Compound & System & Method & Remark & Result \\
\hline
hydroxylated α-cristobalite SiO2(101) (single silanols, 4.9 OH/nm²) & C atom (in C12H34N4Zr; bonded to 3 H and N; C-N 1.45 Å) of reacted Zr(NEtMe)4 (turned into C12H34N4Zr (with H2 from the slab, on O)), coverage 0.61 per nm² & r2SCAN ΔSCF on r2SCAN+rVV10 geometries & not checked against measurements; other products may be lower & C 1s core-level shift (CLS) vs. gas-phase Zr(NEtMe)4 C bonded to 3 H and N, mean of 4 alike atoms 1.20 eV; initial-state part of the C 1s shift (relative to C bonded to 3 H and N in gaseous Zr(NEtMe)4, a mean over 4 such atoms) 1.67 eV; final-state (screening) part of the C 1s shift (relative to C bonded to 3 H and N in gaseous Zr(NEtMe)4, a mean over 4 such atoms) -0.47 eV \\
bare Rh(111) & C atom (bonded to 3 H, and to 3 Rh of the surface) of intact adsorbed CH3, coverage 1.01 per nm² & r2SCAN ΔSCF on r2SCAN+rVV10 geometries & not checked against measurements & C 1s BE shift from C with 4 bonded H neighbors in CH4 vapor (WF of the adsorbate-free surface added) -1.69 eV; C 1s binding-energy shift excluding final-state relaxation, with the pre-adsorption surface work function added (reference: C bonded to 4 H in gas-phase CH4) 2.59 eV; final-state (FS) term of the C 1s CLS (ref. C bound to 4 H in CH4 gas, adsorbate-free surface WF added) -4.28 eV \\
bare monoclinic HfO2(-111) & C atom (in C3H10NSi; bonded to 3 H and Si; one of 3 alike) of reacted SiMe3(NHSiMe3) (split into C3H9Si (on O) and C3H10NSi (on Hf)), coverage 0.76 per nm² & PBEsol ΔSCF on r2SCAN+rVV10 geometries & not checked against measurements; other products may be lower & core-level C 1s binding-energy shift (relative to C bonded to 3 H and Si in gaseous SiMe3(NHSiMe3)) -0.44 eV \\
bare (010) surface of NiSi (space group Pnma, b < a and b < c) & C atom (in C6H18N3Sn; bonded to 3 H and N; one of 6 alike) of reacted Sn(NMe2)4 (split into C6H18N3Sn (on Ni and Si) and C2H6N (on Si)), coverage 0.44 per nm² & PBEsol ΔSCF on r2SCAN+rVV10 geometries & not checked against measurements; the thin slab distorts; the surface is metastable, as it has a lower form; other products may be lower & vacuum-referenced C 1s binding-energy shift (using the adsorbate-free surface work function) relative to C bonded to 3 H and N in gaseous Sn(NMe2)4 -0.67 eV \\
hydroxylated wurtzite ZnO(0001) (5.6 bridging OH/nm²) & C atom (in C2H7O3Sn; bonded to 3 H and O; one of 2 alike) of the adsorbed product of the step O-Sn(OMe)3* + H2O → O-Sn(OH)(OMe)2* + MeOH (earlier: Sn(OMe)4 monomer binds at O-H and loses OMe as MeOH), coverage 0.92 per nm² & HSE06 ΔSCF on r2SCAN+rVV10 geometries & not checked against measurements; the slab has an unscreened polarization field; the product may have lower forms & core-level C 1s binding-energy shift (relative to C bonded to 3 H and O in gaseous Sn(OMe)4) -2.58 eV \\
Si0.5Ge0.5(100)-(2×1):Cl with one Cl per dimer atom & C atom (in C2H5; bonded to 3 H and C) of reacted AlEt3 (split into C4H10AlCl (with Cl from the slab, with no bond to the surface) and C2H5 (on Si)), coverage 0.82 per nm² & PBEsol ΔSCF on r2SCAN+rVV10 geometries & not checked against measurements; one random arrangement of the alloy; other products may be lower & C 1s binding energy shift relative to C bonded to 3 H and C in gas-phase AlEt3 -0.72 eV \\
hydroxylated alpha-phase Al2O3 (0001) with 15.3 × 10¹⁴ bridging OH groups per cm² & C atom (in a molecule with no bond to the surface; bonded to O and Co; one of 2 alike) of intact adsorbed CoCp(CO)2, coverage 0.73 per nm² & r2SCAN ΔSCF on r2SCAN+rVV10 geometries & not checked against measurements; less sure, as electrons probably drifted into a level that the hole pulls down & core-level C 1s binding-energy shift (relative to C bonded to O and Co in gaseous CoCp(CO)2) -0.70 eV; final-state (screening) part of the C 1s shift (relative to C bonded to O and Co in gaseous CoCp(CO)2) -0.83 eV \\
GaN(10-10) (clean surface) & C atom (in C2H6N; bonded to 3 H and N; one of 2 alike) of reacted SiH(NMe2)3 (split into C4H13N2Si (on Ga and N) and C2H6N (on Ga)), coverage 1.01 per nm² & HSE06 ΔSCF on r2SCAN+rVV10 geometries & not checked against measurements; other products may be lower & ΔBE(C 1s) vs. C bonded to 3 H and N in SiH(NMe2)3(g) -1.03 eV \\
SiO2 (nitrided) on SiC (4H polytype, polar planes) & C atom (bonded to 2 H at 1.09 Å and 2 Si at 1.94 to 1.96 Å; bonded to the added H; 1.3 Å into the amorphous SiO2 from the interface at the Si face (0001) of 4H-SiC) at interstitial H (charge +1; 1.5 Å into the amorphous SiO2 from the interface at the Si face (0001) of 4H-SiC) in a stack & HSE06 ΔSCF & atoms' shifts narrowly missed their lab check; one small model of the interface; includes a wider rearrangement of the stack; atoms move off their sites; includes this model's interface dipole & C 1s CLS vs. the mean BE inside defect-free 4H-SiC 0.98 eV \\
hydroxylated monoclinic ZrO2(-111) surface (4.5 bridging OH/nm²) & C atom (bonded to 3 H and N; one of 2 alike) of intact adsorbed HNMe2, coverage 0.75 per nm² & HSE06 ΔSCF on r2SCAN+rVV10 geometries & not checked against measurements & C 1s BE shift from C bonded to 3 H and N in gas-phase Me2NH -0.74 eV \\
Si(111)-2×2 with adatoms plus rest atoms, clean & C atom (bonded to 3 H and C) of intact adsorbed EtOH, coverage 0.65 per nm² & HSE06 ΔSCF on r2SCAN+rVV10 geometries & not checked against measurements; the real surface's full reconstruction is left out & ΔBE(C 1s) relative to the C bonded to 3 H and C in gaseous C2H5OH -0.10 eV \\
hydroxylated anatase TiO2(001), with 4.7 terminal OH per nm² & C atom (in C4H8O; bonded to 2 H and 2 C; one of 2 alike) of reacted butanal (turned into C4H9O2 (with OH from the slab, on Ti)), coverage 0.78 per nm² & HSE06 ΔSCF on r2SCAN+rVV10 geometries & not checked against measurements; the real surface's full reconstruction is left out; other products may be lower & core-level C 1s binding-energy shift (relative to C bonded to 2 H and 2 C in gaseous butanal, a mean over 2 such atoms) -0.97 eV \\
Ru(0001), with a quarter layer of O in hcp hollows (2×2) & C atom (bonded to 3 H and C; one of 12 alike) of intact adsorbed Hf(OtBu)4, coverage 0.57 per nm² & r2SCAN ΔSCF on r2SCAN+rVV10 geometries & not checked against measurements; a bond of the surface opens & core-level C 1s binding-energy shift (relative to C bonded to 3 H and C in gaseous Hf(OtBu)4, after adding the adsorbate-free surface's work function) -0.18 eV; initial-state part of the C 1s shift (relative to C bonded to 3 H and C in gaseous Hf(OtBu)4, after adding the adsorbate-free surface's work function) 1.00 eV; final-state (screening) part of the C 1s shift (relative to C bonded to 3 H and C in gaseous Hf(OtBu)4, after adding the adsorbate-free surface's work function) -1.18 eV \\
AlN(10-10) (clean surface) & C atom (in C9H17HfN2; bonded to 3 H and N; 2.5 Å above the adsorbate-free surface's top heavy atom; one of 2 alike) of reacted HfCp(NMe2)3 (split into C9H17HfN2 (on Al and N) and C2H6N (on Al)), coverage 0.59 per nm² & r2SCAN ΔSCF on r2SCAN+rVV10 geometries & not checked against measurements; other products may be lower & C 1s binding energy shift vs. C bound to 3 H and N in HfCp(NMe2)3 vapor -0.07 eV; initial-state shift ΔE_init(C 1s) relative to C bonded to 3 H and N in a free CpHf(NMe2)3 molecule 1.15 eV; C 1s final-state shift with respect to C bonded to 3 H and N in the free HfCp(NMe2)3 molecule -1.22 eV \\
β-Si3N4 (0001) facet functionalized with NH2 at 6.0/nm² and NH at 6.0/nm² & C atom (in C8H21N3Ta; bonded to 3 H and C; one of 5 alike) of the adsorbed product of the step N-Ta(NtBu)(NEt2)2* + NH3 → N-Ta(NtBu)(NH2)(NEt2)* + HNEt2 (earlier: Ta(NtBu)(NEt2)3 binds at N-H and loses NEt2 as HNEt2), coverage 0.67 per nm² & r2SCAN ΔSCF on r2SCAN+rVV10 geometries & not checked against measurements; the product may have lower forms & core-level C 1s binding-energy shift (relative to C bonded to 3 H and C in gaseous Ta(NtBu)(NEt2)3, C-C 1.53 Å) -0.67 eV; initial-state part of the C 1s shift (relative to C bonded to 3 H and C in gaseous Ta(NtBu)(NEt2)3, C-C 1.53 Å) -0.03 eV; final-state (screening) part of the C 1s shift (relative to C bonded to 3 H and C in gaseous Ta(NtBu)(NEt2)3, C-C 1.53 Å) -0.64 eV \\
amorphous InGaZnO4 with 6.9 OH per nm² & C atom (in a molecule with no bond to the surface; bonded to 3 H and C; one of 4 alike) of intact adsorbed SiH3(NiPr2), coverage 0.86 per nm² & PBEsol ΔSCF on r2SCAN+rVV10 geometries & not checked against measurements; one small patch, and a learned potential made the glass; the surface is metastable, as it has a lower form & chemical shift ΔEb of the carbon 1s binding energy relative to carbon bonded to 3 hydrogen atoms and to carbon in SiH3(NiPr2) vapour -0.73 eV \\
bare Cu(111) & C atom (bonded to N and 3 C; one of 2 alike) of intact adsorbed SiH2(NHtBu)2, coverage 0.67 per nm² & RPBE ΔSCF on r2SCAN+rVV10 geometries & not checked against measurements; a charge-transfer final state, so the main line may lie higher & core-level C 1s binding-energy shift (relative to C bonded to N and 3 C in gaseous SiH2(NHtBu)2, after adding the adsorbate-free surface's work function) -0.35 eV \\
gaseous difluoromethane (CH2F2) & C atom (bonded to 2 H and 2 F), isolated molecule & CCSD(T) with a fixed core hole on r2SCAN+rVV10 geometries & - & shift in C 1s core ionisation energy relative to carbon attached to 4 H in CH4 gas 5.53 eV \\
bare 4H-SiC(11-20) & C atom (bonded to 2 C and N, and to C of the surface) of intact adsorbed aniline, coverage 0.93 per nm² & HSE06 ΔSCF on r2SCAN+rVV10 geometries & not checked against measurements & C 1s binding energy minus that of C attached to N and 2 C in gas-phase C₆H₅NH₂ 0.73 eV \\
adsorbate-free (111) surface of CoSi2 with Si/Co/Si as its top three atomic layers & C atom (bonded to H and 2 C; one of 4 alike) of intact adsorbed benzotriazole, coverage 0.91 per nm² & PBEsol ΔSCF on r2SCAN+rVV10 geometries & not checked against measurements & core-level C 1s binding-energy shift (relative to C bonded to H and 2 C in gaseous benzotriazole, a mean over 4 such atoms, after adding the adsorbate-free surface's work function) -0.83 eV \\
clean (110) surface of tantalum & C atom (in C5H12AlO; bonded to 3 H and Al) of reacted AlMe2(OiPr) (split into C5H12AlO (on Ta) and H (on Ta)), coverage 0.81 per nm² & RPBE ΔSCF on r2SCAN+rVV10 geometries & not checked against measurements; other products may be lower; a charge-transfer final state, so the main line may lie higher & C 1s core-level shift vs. C bonded to 3 H and Al in gaseous AlMe2(OiPr) (adsorbate-free surface work function added) -1.10 eV \\
clean (111) surface of aluminum & C atom (bonded to 2 C and O, and to Al of the surface) of intact adsorbed hexafluoroacetylacetone (enol), coverage 0.91 per nm² & RPBE ΔSCF on r2SCAN+rVV10 geometries & not checked against measurements & core-level C 1s binding-energy shift (relative to C bonded to O and 2 C in gaseous Hhfac, 1.31, 1.36 and 1.52 Å from its heavy neighbours, after adding the adsorbate-free surface's work function) -3.97 eV \\
distorted cubic TaN(100) without adsorbates & C atom (bonded to 3 F and C) of intact adsorbed CF3COOH, coverage 0.65 per nm² & PBEsol ΔSCF on r2SCAN+rVV10 geometries & not checked against measurements; the thin slab distorts; the surface is metastable, as it has a lower form; the slab is probably too thin, so it may be 0.4 eV off & EB(C 1s) + Φ(adsorbate-free surface) − EB(C 1s, C bonded to 3 F and C in CF3COOH gas) -3.75 eV \\
p(2×2)-O/Ir(111) (0.25 ML, fcc hollow) & C atom (bonded to 3 H and N; C-N 1.45 Å; one of 2 alike) of intact adsorbed Ta(NMe2)5, coverage 0.98 per nm² & r2SCAN ΔSCF on r2SCAN+rVV10 geometries & not checked against measurements; at best metastable, as a reacted form is lower & C 1s BE shift (adsorbate-free surface WF added, ref. C bonded to 3 H and N in PDMAT gas) -0.19 eV \\